RPBE+D3 gives neutral Li in an interstitial position (Liᵢ) in MgGaAlO₄ (#160) (28-atom cell) a calculated widest band gap in the vicinity of the Fermi level of 2.803 eV and a calculated HOMO-LUMO gap of 0.000 eV.
DFT-PBEsol predicts that a neutral missing Ti atom (v_{Ti}) (site 1 of 2) in BST 50/50 (#160) (30-atom cell) has a net spin magnetization integrated over the cell of 4 μB.
DFT-PBEsol gives the (100) surface of Pt2GeSi (Pmma) (7.5 Å film) a work function Φ of 4.96 eV.
DFT-PBEsol predicts that Pd₂SrAs₂ (#129) has an a-axis lattice constant of 4.390 angstrom, a c-axis lattice parameter of 10.10 angstrom, a crystallographic density Dx of 7.686 g cm⁻³, a nearest-neighbor distance averaged over all atoms of 2.675 angstrom and a minimum distance between any two atoms of 2.478 angstrom.
DFT-PBE gives a neutral Ti vacancy in HfTiC2 (R-3m) (28-atom cell, from the pure elements) an E_form of 8.87 eV.
PBE+D3(BJ) gives Si at the Al position (Si_{Al}) (5-fold site) in Al₃AgLa (#107) (1 in 27) a density of electronic states g(E) within roughly 0.4 eV on either side of the Fermi level of 0.312 states/eV per atom.
DFT-PBEsol predicts that the (111) surface of Au (Fm-3m) (7.1 Å film) has a surface energy γ of 1.01 J/m^2. Experiment gives Au (Fm-3m) a mean surface energy of 1.35 J/m² (solid-vapor interface).
DFT-r2SCAN predicts that a Hg₂CdSeTe₂(112̄0) slab (#156) (4.6 Å film) has a surface energy γ of 0.16 J/m^2.
DFT-PBE predicts that an indium monochloride(001) slab (#63) (15.8 Å film) has an electron affinity (EA) of 3.33 eV.
DFT-r2SCAN predicts that the (010) surface of In2AlP2As (Cm) (4.1 Å film) has a surface energy γ of 0.61 J/m^2.
AM05 gives C at the N position (C_{N}) (site 4 of 4) in Zr₅HfN₆ (#47) (1 in 12) a density of electronic states g(E) within roughly 0.4 eV on either side of the Fermi level of 0.290 states/eV per atom.
DFT-PBEsol predicts that NbTiC2 (P4/mmm) has an atomic volume of 10.5 Å³ per atom.